First-principles data

## TaN (space group P-6m2), dissolved Ir, rich limits set by the pure elements or spontaneous vacancies, ignoring other compounds
DFT (r2SCAN) results
remark: this method missed its lab check; may not be converged with the cell's size; this route is in doubt
equilibrium E_a for Ta-vacancy-assisted diffusion from the ground-state site, Ta-rich: 5.71 eV
activation energy for Ta-vacancy-mediated diffusion at equilibrium under N-rich conditions, referenced to the most stable site: 3.05 eV